Simulation summary

| Crystal | Case | Method | Remark | Intrinsic activation energy of the surface step, from the adsorbed reactant [eV] | ETS(covered) − ETS(clean), both relative to the gas phase [eV] |
|---|---|---|---|---|---|
| reaction Ir(CH2CHCHCH2)(Cp)* → Ir(cyclo[CCHCHCHCH])(CH2CHCHCH2)* + H* on Ir(111) precovered with 7.4 O per nm² | supercell area of 1.61 nm² | optB88-vdW//rev-vdW-DF2 | the same calculation in rev-vdW-DF2 missed its lab check on clean surfaces' barriers | 0.45 | -0.27 |